Computed values

When the reaction Zr-O + H2S → Zr-SH + H-O of one molecule with one Zr-O bond in amorphous ZrO2 (at one 2.01 Å bond picked for a low transition state, with the attacked Zr bonded to 6 O, and the leaving O to 3 Zr at angles of 99° and 151° to the bond) is calculated with rev-vdW-DF2 on r2SCAN+rVV10 geometries (remark: barely checked against measurements; a learned potential made the glass; other bonds change too; probably about 0.2 eV too low, to judge by coupled cluster on molecules; the search is unsure in glasses with a metal; the highest of 2 saddles; includes the molecule's move from another atom, where it may react more easily; next to no barrier is left with zero-point energy; the attacked bond doesn't fully break; a higher saddle may lie on the way), the activation barrier (from the molecule's lowest state beside the bond) is 0.02 eV.
We ran r2SCAN+rVV10 on the reaction PH3(g) + Cl* → PH2* + HCl(g) (exchange with a surface group; the molecule's H atom bonds to the surface group's Cl atom, and the rest of the molecule stays on the surface) at a surface Ga atom on otherwise clean GaAs(001)–c(4 × 4)-α (adjacent As capped with H, central dimer of the block, 1.28 nm² supercell) (remark: not checked against measurements; the barrier may be largely the molecule's release from another site) and found that its activation barrier (from the adsorbed state) is 1.68 eV, its transition-state energy (relative to the separated reactants) is 0.84 eV and its reverse barrier (from the adsorbed products) is 0.06 eV.
We ran r2SCAN+rVV10 on the etch step (*Ge)3GeCl + HCl(g) → (*Ge)2GeCl2 + *GeH (HCl breaking the Ge-Ge back bond) on Ge(111) with a single hydrogen atom chemisorbed on each first-layer germanium atom (computational cell spanning 1.25 nm² in the surface plane) (remark: this method missed its lab check on barriers) and found that its activation barrier (from the adsorbed state) is 2.04 eV, its transition-state energy (relative to the separated reactants) is 1.81 eV and its reverse barrier is 1.34 eV.
We ran r2SCAN+rVV10 on the etch step (*O)3Si(OH) + HF(g) + H2O(g) → (*O)2SiF(OH) + *OH + H2O(g) (HF breaking the Si-O back bond, with H2O as the proton's relay) on α-cristobalite SiO2(101) with 4.9 single silanols per nm² (1.63 nm² cell) (remark: this method missed its lab check on barriers) and found that its activation barrier (from the adsorbed state) is 1.20 eV.
When the reaction SnCl2(g) + H* → SnHCl2* (insertion in a surface bond) at a surface Sn atom next to Ge on H-covered Ge(001)-2×1 (2.56 nm² cell) is calculated with RPBE//r2SCAN+rVV10 (remark: not checked against measurements), the activation barrier (from the adsorbed state) is 0.97 eV, the transition-state energy (relative to the separated reactants) is 1.11 eV, the reverse barrier is 1.14 eV and the overall barrier (largest rise from any state to a later one) is 1.11 eV.
We ran HSE06-D3(BJ)//r2SCAN+rVV10 on the reaction SiH3Cl(g) → SiH2Cl* + H* (dissociative adsorption) at two top atoms that face each other across a trough (bare Si and bare Si) on otherwise hydrogen-covered silicon (110) surface (cell cross-section 1.25 nm² parallel to the surface) (remark: r2SCAN+rVV10 missed its lab check on barriers) and found that its activation barrier (from the adsorbed state) is 0.12 eV, its transition-state energy (relative to the separated reactants) is -0.24 eV, its reverse barrier is 2.35 eV and its overall barrier (largest rise from any state to a later one) is 0.12 eV.
We ran r2SCAN+rVV10 on the reaction OH* + N2H4 → NHNH2* + H2O (surface group's replacement) on hydroxylated wurtzite ZnO(0001) with 5.6×10¹⁴ cm⁻² bridging OH groups (cell cross-section 1.08 nm² parallel to the surface) (remark: not checked against measurements; a more strongly bound state lies off this path; the polar slab has an unscreened field; the product isn't quite the equation's) and found that its activation barrier (from the adsorbed state) is 0.19 eV and its overall barrier (largest rise from any state to a later one, desorption included) is 1.30 eV.
We ran rev-vdW-DF2//r2SCAN+rVV10 on the reaction N-SiH(NMe2)2* + N → N-Si(NMe2)2* + NH (hydrogen abstraction by a radical; following N-H* + SiH(NMe2)3 → N-SiH(NMe2)2* + HNMe2; the grafted Si is bonded to one NH of the surface) on β-Si3N4(0001) with 6.0 NH2 and 6.0 NH per nm² (1.50 nm² cell) (remark: not checked against measurements) and found that its activation barrier (from the adsorbed state) is 0.30 eV, its transition-state energy (relative to the separated reactants) is 0.14 eV, its reverse barrier (from the adsorbed products) is 0.09 eV and its overall barrier (largest rise from any state to a later one, desorption included) is 0.45 eV.